First-principles data

We ran DFT (PBEsol) on the band of the O-H stretch of OH bonded to Si (4 modes per cell) on Si0.5Ge0.5(100), with OH on each dimer's Si and H on its Ge, on alternate sides of the row (1.2 nm² cell) (remark: one random arrangement of the alloy) and found that its mean internuclear distance r of the bonds taking part in the stretch is 0.973 Å.
We ran r2SCAN+rVV10 on 5-atom Ir nucleus on a Cu(100) substrate (lowest-energy 2D structure, lying flat) and found that its closest Ir···Ir contact within the cluster is 2.42 Å, its nearest-neighbour distance to surface Cu is 2.48 Å, its net atomic charge summed over the cluster, Bader method is -1.30 e, its cluster net spin magnetic moment from Hirshfeld analysis is 2.9 μ_B and its binding energy of the cluster to the surface, relative to the free cluster in the same frozen geometry (positive if bound) is 14.09 eV.
When an In atom (bonded to 6 O; 3.82 Å from the defect) at an O vacancy holding one H (charge +1; as H on metal; the missing O was bonded to 2 In and 2 Ga; nearest metals Ga at 2.0 Å, In at 2.1 Å, Ga at 2.3 Å, In at 2.7 Å and Ga at 3.3 Å) in amorphous oxide of In and Ga in the atomic ratio 3:1 is calculated with HSE06 on r2SCAN geometries (remark: such values missed their lab check, which had only other elements; a learned potential made the glass), the nuclear quadrupole interaction constant C_Q(¹¹⁵In) is 325 MHz.
When a Zn atom occupying an Y lattice site (Zn_Y) in YAG (YAG) (growth conditions chosen to minimise the dopant's formation energy, chemical potentials of -2.19 eV (Zn) and -8.05 eV (Y) referenced to the elements) is calculated with r2SCAN with HSE06 band edges + a polaron self-interaction correction (remark: not checked against measurements), the formation energy in the 0 charge state with the Fermi level at the valence band maximum is 2.70 eV.
We ran DFT (r2SCAN) on S substituting for Si at the coincidence interface of Si-terminated CoSi2(111) with Ta-terminated WC-type TaN(0001) (substituting on the most compressed Si site, one solute atom per 0.86 nm², matched at 7:12 surface cells, rotated by 10.9°, TaN strained by -2.2% and -2.2%) (remark: not checked against measurements; an idealized interface, with no sites tried inside the TaN) and found that its E_seg vs. substitutional solute in bulk CoSi2 (E_seg < 0: segregation favored) is -0.26 eV.
When a Zn atom (bonded to 4 O; 2.78 Å from the defect) at an O vacancy holding one H (charge -1; as H on metal; the missing O was bonded to 1 Ga and 2 Zn; nearest metals In at 1.6 Å, In at 1.8 Å, Zn at 1.9 Å, Zn at 3.5 Å and In at 3.6 Å) in amorphous In-Ga-Zn-O (In:Ga:Zn = 5:1:3) is calculated with DFT (r2SCAN) (remark: not checked against measurements; a learned potential made the glass; it may ionize in a larger cell; metals trap two of the electrons, and in HSE06 such forms are almost never as stable as charge +1; without the cell's charged background, about 0.2 eV higher per unit of positive charge; with the core hole its sign may differ), the initial-state Zn 1s binding energy relative to the average for zinc in the defect-free film is 0.42 eV and the Zn 1s BE shift (initial state only, same atom, defective minus pristine) is 0.02 eV.
When an O atom (bonded to 1 In, 1 Ga and 2 Zn; 3.27 Å from the defect) at interstitial H (charge -1; as a hydroxyl; nearest metals Zn at 2.2 Å, Zn at 2.4 Å, In at 2.8 Å, Ga at 2.9 Å and Zn at 3.1 Å) in amorphous InGaZnO4 is calculated with DFT (r2SCAN) (remark: not checked against measurements; a learned potential made the glass; metals trap two of the electrons, and in HSE06 such forms are almost never as stable as charge +1; includes a lasting rearrangement of the glass; without the cell's charged background, about 0.2 eV higher per unit of positive charge; with the core hole its sign may differ), the initial-state O 1s binding energy relative to the average for oxygen in the defect-free film is 0.10 eV and the O 1s BE shift (initial state only, same atom, defective minus pristine) is -0.16 eV.
We ran PBE0-D3(BJ) on gaseous [GaCl2(SMe)]2 and found that its molecular dipole moment is 0.15 D, its E(HOMO) is -8.40 eV, its computed frontier orbital energy gap is 6.93 eV, its ZPE correction to the electronic energy is 225.1 kJ mol⁻¹, its absolute entropy at 298 K (standard state) is 562 J/(mol K) and its harmonic frequency of the mode with the highest IR intensity is 436 cm⁻¹.
We ran DFT (r2SCAN) on a Ga atom (bonded to 5 O; 3.86 Å from the defect) at an O vacancy (charge 0; the missing O was bonded to 3 Ga; nearest metals Ga at 1.5 Å, Ga at 1.7 Å, Ga at 2.0 Å, Ga at 2.8 Å and Ga at 3.1 Å) in amorphous Ga2O3 (remark: such values missed their lab check; a learned potential made the glass; the sign means little, as η is near 1) and found that its nuclear quadrupole coupling constant C_Q of ⁷¹Ga is -14.0 MHz and its quadrupolar asymmetry parameter η_Q is 0.99.
When an O atom (neighbours Ga at 1.84 Å (which has 4 O), Zn at 2.00 Å (4 O), In at 2.27 Å (5 O), In at 2.29 Å (5 O); 2.46 Å from the defect) at an O vacancy (charge +1; the missing O was bonded to 3 In and 1 Ga; nearest metals In at 1.9 Å, In at 2.0 Å, Ga at 2.4 Å, In at 2.8 Å and Zn at 3.3 Å) in amorphous In-Ga-Zn-O (In:Ga:Zn = 2:1:1) is calculated with DFT (r2SCAN) (remark: not checked against measurements; a learned potential made the glass; it may ionize in a larger cell; this form is never the stable one in HSE06), the contact hyperfine parameter for O-17 is -65.0 MHz, the ¹⁷O HFC tensor principal value of least magnitude is -57.6 MHz, the ¹⁷O HFC tensor principal value of intermediate magnitude is -57.8 MHz and the principal ¹⁷O hyperfine coupling constant of largest magnitude is -79.5 MHz.
When N on O's site in amorphous In-Ga-Zn oxide (In:Ga:Zn = 3:1:2) (at an O site originally bonded to In at 2.08 Å, In at 2.16 Å, In at 2.20 Å, In at 2.28 Å, Fermi level at the conduction band minimum, against ½N2 and ½O2) is calculated with HISS (remark: a learned potential made the glass; not checked against measurements, and a related check on crystals missed; a single hole may be bound too weakly; one site in one model), the E^f (q = 0) is 5.08 eV.
When a surface Si atom (bonded to Si and 4 Ti, and to Hf of the adsorbate; level with the adsorbate-free surface's top heavy atom; one of 2 alike) beside intact adsorbed HfI4 on bare C54-TiSi2(001) (coverage 0.64 per nm²) is calculated with r2SCAN on r2SCAN+rVV10 geometries (remark: the thin slab distorts; the surface is metastable, as it has a lower form), the Si Bader charge (ground state) is -0.67 e and the QTAIM charge of Si in the presence of the core hole, including the hole's charge is -1.18 e.
When L12 Cu3Au ((001) single crystal, transport along [100], fully diffuse surface scattering (p = 0)) is calculated with r2SCAN + a Boltzmann size-effect model (remark: not checked against measurements; its bulk resistivity comes from a calculation that missed its lab check), the electrical resistivity at T = 295 K for a square cross-section interconnect line with 5 nm width is 20.0 micro-ohm cm, the electrical resistivity at T = 295 K for a square cross-section interconnect line with 10 nm width is 11.6 micro-ohm cm and the electrical resistivity at T = 295 K for a square cross-section interconnect line with 20 nm width is 7.31 micro-ohm cm.
When CH2CCCH2CHC* → CH2CCCHCHC* + H* on Ir(211) is calculated with harmonic transition-state theory on optB88-vdW//rev-vdW-DF2 (remark: the same calculation in rev-vdW-DF2 missed its lab check on barriers), the log10 k_fwd (s⁻¹) at 200 °C is 3.6, the log10 k_fwd (s⁻¹) at 300 °C is 5.4, the log10 k_fwd (s⁻¹) at 400 °C is 6.6 and the log10 of the site-normalized backward rate constant in s⁻¹ at unit coverages, 300 °C is 2.2.
We ran rev-vdW-DF2//r2SCAN+rVV10 on the reaction butanal → C4H7O* + H* (as an enolate) on native oxide of tungsten, modeled as amorphous WO3 with 4.1 OH per nm² (A = 1.46 nm² per cell) (remark: r2SCAN+rVV10 missed its lab check on barriers; a lower path may exist; one patch of a glass that a learned potential made) and found that its activation energy from the adsorbed state is 1.29 eV and its transition-state energy relative to the separated reactants is 0.30 eV.
We ran harmonic transition-state theory on optB88-vdW//rev-vdW-DF2 on decomposition of H2* to 2 H* on Al-terminated Al3Ta(110) (remark: the same calculation in rev-vdW-DF2 missed its lab check on barriers) and found that its log10 k_fwd (s⁻¹) at 200 °C is -0.1, its log10 k_fwd (s⁻¹) at 300 °C is 1.6, its log10 k_fwd (s⁻¹) at 400 °C is 2.8, its log10 of the site-normalized backward rate constant in s⁻¹ at unit coverages, 300 °C is 5.9 and its log₁₀ of the surface reaction probability per collision from the gas phase at 300 °C is -9.8.